First-principles data

PBE+D3 gives a substitutional lead impurity at the indium site (PbIn) (site 1 of 5) in In5AlAs6 (P3m1) (site fraction 1/15) (remark: doubtful) a M_tot per cell of 0.362 μ_B and a largest local magnetic moment (spin contribution) of 0.068 μ_B.

r2SCAN meta-GGA predicts that a neutral zinc antisite on the magnesium site (ZnMg) in Mg2HgZnO4 (P4/mmm) (32-atom simulation cell) has a density of states N(E) averaged over approximately E_F ± 0.4 eV of 0.073 states/eV per atom.

DFT (PBEsol) predicts that a slab cut parallel to the (100) plane of CsHF2 (slab thickness of about 9 Å, indexed in the ordered cell, F atoms nearest the surface replaced with Br) has an ionisation energy of 6.29 eV.

DFT (PBE) predicts that Ti2SiGe3 (C2) has a volume of 15.8 Å³/atom.

DFT (PBE) predicts that the GeSiCSn (11-20) surface (P3m1) (5.6 Å thick) has a surface formation energy of 0.91 J/m^2.

PBE+D3(BJ) gives a neutral platinum vacancy (VPt) (site 1 of 3) in Zr2Pt3S3Se7 (P3m1) (pure-element reservoirs, 45-atom supercell) a formation enthalpy of 3.66 eV.

DFT-LDA predicts that the GaAlNAs (11-20) surface (P3m1) (7.1 Å thick) (remark: doubtful: it includes the strain energy of another functional's geometry) has a surface formation energy of 0.31 J/m^2.

vdW-DF gives a sheet of InGaS2 (R3m) (3 layers) a theoretical electronic band gap of 0.93 eV.